DFT results

compound; space group; case; functional; remark; result
zinc-blende SiGe; F-43m; interstitial vanadium (V, which isn't a vacancy), an ordered alloy, net spin 2 μB at charge +1 and 1 μB at charge 0, in a metastable form at charge +1; r2SCAN; "the spin is unsure; such values missed their lab check"; "relaxation energy (charge +1, from the geometry of charge 0) 0.08 eV; Huang Rhys factor (charge +1, from the geometry of charge 0) 4.8; effective phonon energy (charge +1, along the +1/0 configuration coordinate) 17 meV; relaxation energy (charge 0, from the geometry of charge +1) 0.08 eV; Huang Rhys factor (charge 0, from the geometry of charge +1) 4.6; effective phonon energy (charge 0, along the +1/0 configuration coordinate) 18 meV"
Nb(CH3NCH2) on Si-terminated NbSi2(10-12); -; -; optB88-vdW//rev-vdW-DF2; the same calculation in rev-vdW-DF2 missed its lab check; formation energy (against Nb(s), CH4(g), NH3(g) and H2(g)) 1.25 eV
amorphous In2O3; -; O atom (bonded to 3 In at 2.05 to 2.19 Å), defect-free, quenched sample 2; r2SCAN; "such values missed their lab check; a learned potential made the glass"; "quadrupole coupling C_Q of ¹⁷O 3.05 MHz; field-gradient asymmetry η 0.84"
polar orthorhombic (Pca21) HfO2 with La on 6.25% of the cation sites and compensating vacancies on 1.56% of the O sites; -; (111) film at +2% biaxial strain, one quasi-random Hf30La2O63 cell; r2SCAN+rVV10; not checked against measurements; "lattice constant a 5.308 Å; lattice constant b 5.088 Å; lattice constant c 5.122 Å"
Al3V; I4/mmm, tetragonal; Al_V center, D022 structure; r2SCAN + defect scattering theory; "not checked against measurements; only the initial slope, as a whole at.% may add far less; may not be converged with the cell's size"; "residual resistivity in the dilute limit (averaged over directions) 298 μΩ cm per at.%; residual resistivity in the dilute limit (along a) 323 μΩ cm per at.%; residual resistivity in the dilute limit (along c) 246 μΩ cm per at.%"
the gas-phase dissociative ionization e⁻ + InMe(NEt2) → InMe⁺ + NEt2 + 2 e⁻; -; -; ωB97M-V//ωB97X-D3(BJ); not checked against measurements; thermochemical threshold energy at 0 K 8.42 eV
two layers of pseudomorphic Mo on Ta(110); -; -; r2SCAN+rVV10; the added element's arrangement is assumed; work function 4.53 eV
the gas-phase dissociation MnBr(CO)4⁻ → MnBr(CO)3⁻ + CO; -; -; ωB97M-V//ωB97X-D3(BJ); "not checked against measurements; the double hybrid and the other functionals disagree"; dissociation energy at 0 K 1.18 eV
O-site N dopant in amorphous InGaZnO (In/Ga/Zn = 2/1/2); -; at an O site originally bonded to Zn at 2.03 Å, Zn at 2.08 Å, In at 2.11 Å, In at 2.25 Å; DD-PBE0; "a learned potential made the glass; not checked against measurements, and a related check on crystals missed; one site in one model"; "transition level below conduction band (+1/-1) 1.06 eV; transition level above valence band (+1/-1) 2.15 eV"
non-crystalline InGaZnO4 formed by cooling at 3 kelvin per picosecond; -; "In atom (bonded to 6 O; 2.64 Å from the defect) at interstitial H (charge -1; as a hydroxyl; nearest metals Ga at 2.4 Å, Ga at 2.4 Å, In at 2.6 Å, In at 2.7 Å and In at 2.9 Å)"; HSE06 on r2SCAN geometries; "such values missed their lab check, which had only other elements; a learned potential made the glass; metals trap two of the electrons, and in HSE06 such forms are almost never as stable as charge +1; the sign means little, as η is near 1"; quadrupole coupling C_Q of ¹¹⁵In -286 MHz
clean (110) surface of tungsten; -; "(cyclopentadienyl)tris(dimethylamido)hafnium adsorbed on a full inhibitor layer of trimethoxy(phenyl)silane (bound by SiPh(OMe)3 → SiC9H13O3* + ½ H2; 1.3 per nm²), 1.48 nm² cell"; transition-state theory on r2SCAN+rVV10; "not checked against measurements; with estimated vibrations"; "Arrhenius activation energy of molecular desorption (250 °C) 1.07 eV; log10 of the prefactor of molecular desorption in s⁻¹ (250 °C) 19.1; log10 of the rate constant of molecular desorption in s⁻¹ (150 °C) 6.4; log10 of the rate constant of molecular desorption in s⁻¹ (250 °C) 8.8; log10 of the rate constant of molecular desorption in s⁻¹ (350 °C) 10.5"
gas-phase dissociation Y(EtCp)3 → Y(EtCp)2 + EtCp; -; -; B2GP-PLYP-D3(BJ)//ωB97X-D3(BJ); not checked against measurements; bond dissociation energy at 0 K 4.26 eV
the reaction HN(CH3)2* → N(CH3)2* + H* on Cu(111); -; -; harmonic transition-state theory on rev-vdW-DF2; this method missed its lab check on barriers; "log10 of the forward rate constant in s⁻¹ (200 °C) -0.9; log10 of the forward rate constant in s⁻¹ (300 °C) 1.6; log10 of the forward rate constant in s⁻¹ (400 °C) 3.4; log10 of the backward rate constant in s⁻¹ (300 °C, per site at unit coverages) 7.0; log10 of the reaction probability per collision from the gas (300 °C) -8.1"
amorphous SiO2 with 4.1 OH per nm²; -; "Si atom (in C2H8NOSi; bonded to H, O and N, and to O of the surface) of the adsorbed product of the step O-SiH(NMe2)2* + H2O → O-SiH(NMe2)(OH)* + HNMe2 (earlier: SiH(NMe2)3 binds at O-H and loses NMe2 as HNMe2), coverage 0.69 per nm²"; r2SCAN+rVV10; "one small patch, and a learned potential made the glass; the surface is metastable, as it has a lower form; the product may have lower forms"; "bond length Si-H 1.47 Å; bond length Si-O 1.65 Å; bond length Si-N 1.70 Å; bond length Si-O (to the surface) 1.64 Å; height above the adsorbate-free surface's top heavy atom 1.0 Å"
interstitial F atom in a stack of amorphous SiO2 between two Ru(0001) electrodes, with 1.1 excess O atoms per nm²; -; 1.7 Å from the electrode's outer plane at interface 1, 10.5×10¹³ per cm²; LAK; one site in one model; "number of Bader electrons that the electrode gains from the defect -0.67; Bader charge of the F atom -0.70 e"
reaction EtCpH* → (EtCp)* + H* on Al-terminated RuAl(100); -; EtCpH: 1-ethylcyclopentadiene; r2SCAN+rVV10//rev-vdW-DF2; the same calculation in rev-vdW-DF2 missed its lab check; "activation barrier from the adsorbed reactant 0.68 eV; energy of the transition state relative to the gas-phase reactant -0.69 eV"
a-InGaZnO (In:Ga:Zn = 3:1:2); -; "O atom (bonded to 1 In and 3 Zn; 2.84 Å from the defect) at an O vacancy holding one H (charge +1; as H on metal; the missing O was bonded to 1 In, 1 Ga and 2 Zn; nearest metals Ga at 1.7 Å, In at 2.2 Å, Zn at 2.9 Å, Zn at 3.0 Å and Zn at 3.0 Å)"; LAK on r2SCAN geometries; "such values missed their lab check; a learned potential made the glass; includes a lasting rearrangement of the glass"; quadrupole coupling C_Q of ¹⁷O -3.18 MHz
H/Si(001)-(2×1) (fully covered apart from the reacting sites); -; "band of the umbrella of SiH3 bonded to Si (mixed with the umbrella of SiH3 bonded to Ge; one mode per cell) at the reacting site after the step Si2H6(g) → SiH3* + SiH3* (at neighbouring atoms of two dimers in one row (bare Si and bare Ge)), 2.4 nm² cell"; PBEsol; the product may have lower forms; harmonic wavenumber 812 cm-1
reaction C2* → 2 C* on Ru/Si-terminated CsCl-type RuSi(110); -; -; harmonic transition-state theory on rev-vdW-DF2; "this method missed its lab check on barriers; the surface itself rearranges; only an estimate, as no saddle converged"; "log10 of the forward rate constant in s⁻¹ (200 °C) -0.1; log10 of the forward rate constant in s⁻¹ (300 °C) 2.1; log10 of the forward rate constant in s⁻¹ (400 °C) 3.7; log10 of the backward rate constant in s⁻¹ (300 °C, per site at unit coverages) 2.7"
an isolated pair of neutral Ti and V atoms; -; lowest electronic state found; scalar-relativistic r2SCAN; -; "energy of the next electron configuration found above the lowest (1.2 Å apart) 0.78 eV; energy of the next electron configuration found above the lowest (1.3 Å apart) 0.16 eV; energy of the next electron configuration found above the lowest (1.4 Å apart) 0.31 eV; energy of the next electron configuration found above the lowest (1.5 Å apart) 0.50 eV; energy of the next electron configuration found above the lowest (1.6 Å apart) 0.55 eV; energy of the next electron configuration found above the lowest (1.8 Å apart) 0.49 eV"
gaseous SnF3I; -; name: trifluoroiodotin; ωB97M-V//ωB97X-D3(BJ); not checked against measurements; "vertical ionization energy 11.07 eV; adiabatic ionization energy 10.58 eV; adiabatic electron affinity 2.67 eV"
reaction Ir(chd)* + O* → Ir(cyclo[CH2CHCHCHCHCH])* + OH* on Ir(111); -; chd: 1,3-cyclohexadiene; optB88-vdW//rev-vdW-DF2; this method puts whole depositions too far uphill; reaction energy (each species adsorbed separately) 0.21 eV
vacuum-separated Hf0.5Zr0.5O2 (001) slab containing 6 cation planes and constructed from the non-centrosymmetric orthorhombic structure (space group Pca2_1); -; polar axis c, Hf and Zr in alternate planes, at +3% biaxial strain, with 1 × (OH⁻ added on the positive face and H⁺ added on the negative face) per 28 Å² cell; HSE06 on r2SCAN+rVV10 geometries; "not checked against measurements; includes the effect of the field from its faces' net charge; rough, as the bare film leaves this phase"; energy change from the bare film (per pair of charges put on the faces, taking up H2O, negative if favorable) -0.156 eV
TiN (100), bare; -; "reaction [C2H3O2]* + Mo(NtBu)2(NMe2)2 → NMe2* + [C2H3O2]Mo(NtBu)2(NMe2)* (Mo(NtBu)2(NMe2)2 = bis(tert-butylimido)bis(dimethylamido)molybdenum) at a full inhibitor layer of acetic acid (bound by AcOH → C2H3O2* + ½ H2; 5.6 per nm²), 1.78 nm² cell, gas at 10 Pa"; transition-state theory on optB88-vdW//r2SCAN+rVV10; "not checked against measurements; from a constrained structure, not a true saddle; its electronic state is in doubt; with estimated vibrations"; "Arrhenius activation energy of the reaction from the adsorbed state (250 °C) 3.91 eV; log10 of the rate constant of the reaction from the adsorbed state in s⁻¹ (250 °C) -29.1"
reaction 2 RuCl4(g) + 17/3 SiH3N(CH3)2(g) → Ru2Si3(s) + 8/3 SiHCl3(g) + 17/3 CH3NCH2(g) + 10 H2(g); -; -; RPBE//rev-vdW-DF2; this method missed its lab check, putting depositions too far uphill; "electronic reaction energy -5.41 eV; reaction free energy with each gas at 1 bar (200 °C) -12.58 eV; reaction free energy with each gas at 1 bar (300 °C) -13.81 eV; reaction free energy with each gas at 1 bar (400 °C) -15.07 eV"
Ta(NH2)Br2(ads) → Ta(NH)Br2(ads) + H(ads) on ε-TaN(10-11) (N termination); -; -; rev-vdW-DF2; this method missed its lab check; activation barrier from the adsorbed reactant 0.83 eV
polar orthorhombic (Pca21) Hf0.5Zr0.5O2 with Sr on 3.12% of the cation sites and compensating vacancies on 1.56% of the O sites; -; (001) film at -2% biaxial strain, one quasi-random Zr16Hf15SrO63 cell; r2SCAN; not checked against measurements; "lattice constant a 5.172 Å; lattice constant b 4.956 Å; lattice constant c 5.170 Å"
hydroxylated monoclinic HfO2(-111), with 2.3 terminal OH and 2.3 bridging OH per nm²; -; "surface Hf atom (bonded to 6 O, and to N of the adsorbate; 1.9 Å below the adsorbate-free surface's top heavy atom) beside intact adsorbed aniline, coverage 0.76 per nm²"; r2SCAN ΔSCF on r2SCAN+rVV10 geometries; "its lab check passed, but had no case like this; its calibration, in a metal, may not carry over; less sure for a transition metal in a compound"; core-level Hf 4f7/2 binding energy (from the vacuum level of the adsorbate-free surface, calibrated to one measured line) 21.03 eV
silicon nitride Si-N hydrolysis (aqueous, H2PO4⁻-assisted, cluster model Si(NH2)3-N(SiH3)2); -; 3 further explicit waters, etchant at 1 mol/L, associative path; ωB97M-V/SMD//B3LYP-D4; "this method missed its lab check; probably overstates the barrier, as another protonated group would leave first; a lower path may exist; ωB97M-V's Si-N barriers are far below those from measured etch rates"; "gas-phase electronic part of the Gibbs energy barrier at 25 °C 310.8 kJ/mol; continuum solvation part of the Gibbs energy barrier at 25 °C -163.6 kJ/mol; zero-point part of the Gibbs energy barrier at 25 °C -17.9 kJ/mol; thermal enthalpy part of the Gibbs energy barrier at 25 °C 3.1 kJ/mol; entropic (-TΔS) part of the Gibbs energy barrier at 25 °C -9.0 kJ/mol"
anatase cell of 8 TiO2 units with 4 of its titanium atoms replaced by zirconium; -; one quasi-random cell, stress-free, space group P21, the ideal anatase cell's axes a ≤ b, single domain at 0 K and fixed strain; LDA; "the same calculation in r2SCAN+rVV10 missed its lab check; functionals disagree on how polar it is"; "mean static permittivity 68.0; static permittivity along a 92.3; static permittivity along b 92.3; static permittivity along c 19.6"
the reaction Ti(CH3C(CH2)CH3)CpCl2* → TiCpCl2* + CH3C(CH2)CH3* on Al-terminated Al3Ti(110); -; -; rev-vdW-DF2; "this method missed its lab check; the barrier may be far too high, as the path may not begin at the reactant's lowest pose"; activation barrier from the adsorbed reactant 0.50 eV
surface reaction CH2CHCC_ads → CHCHCC_ads + H_ads on single-crystal Ru(10-15); -; -; optB88-vdW//rev-vdW-DF2; the same calculation in rev-vdW-DF2 missed its lab check; activation barrier from the adsorbed reactant 0.73 eV